DFT results

| Crystal | Symmetry | Method | Mass per unit volume [g/cm3] | Average distance from each atom to its closest neighbor [Å] | Lattice constant a [Å] | Lattice parameter b [Å] | c-axis length [Å] | Conventional unit cell angle β [deg] |
|---|---|---|---|---|---|---|---|---|
| HfZrCo2Ni2Si4 | C2/m | DFT-r2SCAN | 7.714 | 2.358 | 10.36 | 3.714 | 7.405 | 111.0 |